Computed values

* threefold-coordinated Si atom (O_3≡Si•) near the interface of SiO2 on Si(111) (model 2), 1.2 Å into the amorphous SiO2 from interface 1, total charge 0, reaction: Si• + H2 → Si-H + H: r2SCAN+rVV10 + transition-state theory with a kT/h prefactor (remark: one path at one site in one model; the same calculation in HSE06 missed its lab check) log10 of the forward rate constant (s⁻¹) from the ZPE-corrected barrier at 125 °C 9.2, log10 of the forward rate constant (s⁻¹) from the ZPE-corrected barrier at 400 °C 10.9